{"formula": "[Pt(SO₄)(H₂O)₃] in aqueous solution", "case": "square planar, singlet, ligand bound by 1 sulfuryl O; ligand, in any protonation state: sulfate", "xc": "B3LYP-D4/C-PCM with no outer waters", "highest harmonic wavenumber [cm-1]": 3767}
{"formula": "aqueous [GaF2(OH)(H2O)3]", "case": "octahedral, singlet", "xc": "B3LYP-D4/C-PCM with no outer waters", "highest harmonic wavenumber [cm-1]": 3827}
{"formula": "monoanion [Cu(OH)₂]⁻ in water solution", "case": "S = 0 state in a linear coordination environment", "xc": "B3LYP-D4/C-PCM with no outer waters", "highest harmonic wavenumber [cm-1]": 3794}
{"formula": "aqueous [In(C3H4N2)(H2O)5]³⁺", "case": "octahedral, singlet, ligand bound by 1 ring N, protonated at ring N; ligand, in any protonation state: imidazole", "xc": "B3LYP-D4/C-PCM with no outer waters", "highest harmonic wavenumber [cm-1]": 3794}
{"formula": "[PdCl(H₂O)₃]+ (solvent: water)", "case": "square-planar coordination, spin singlet", "xc": "B3LYP-D4/C-PCM with no outer waters", "highest harmonic wavenumber [cm-1]": 3780}
{"formula": "aqueous [Co(CH3O3S)(H2O)5]⁺", "case": "octahedral, quartet, ligand bound by 1 sulfuryl O; ligand, in any protonation state: methanesulfonate", "xc": "B3LYP-D4/C-PCM with no outer waters", "highest harmonic wavenumber [cm-1]": 3827}
{"formula": "aqueous [Ir(OH)5(H2O)]⁻", "case": "octahedral, doublet", "xc": "B3LYP-D4/C-PCM with no outer waters", "highest harmonic wavenumber [cm-1]": 3782}
{"formula": "[Zr(SO₃)(OH)₂(H₂O)₄] in aqueous solution", "case": "dodecahedral, singlet, ligand bound by 2 O; ligand, in any protonation state: sulfite", "xc": "B3LYP-D4/C-PCM with no outer waters", "highest harmonic wavenumber [cm-1]": 3831}